* N on O's site in amorphous Ga-Zn oxide (Ga:Zn = 1:1), charge 0, with N bonded to Ga at 1.90 Å, Ga at 1.91 Å, Zn at 2.07 Å, Zn at 2.24 Å: r²SCAN (remark: a learned potential made the glass) Bader charge of that N -1.25 e